First-principles data

With transition-state theory on r2SCAN+rVV10, we obtain for the etch step *RuF3 + *F → RuF4(g) (the Ru is an adatom, and takes F from the terrace) on Ru(0001) with 4.0 F per nm² on its terrace (1.01 nm² cell) (remark: not checked against measurements; a higher saddle may lie on the way; a structure isn't fully relaxed; the products lie above the transition state) a log10 of the rate constant of the barrier-crossing step at 25 °C, with k in s⁻¹ of 1.8, a log10 of the rate constant of the barrier-crossing step at 250 °C, with k in s⁻¹ of 6.4 and a log10 of the rate constant of the barrier-crossing step at 600 °C, with k in s⁻¹ of 8.9.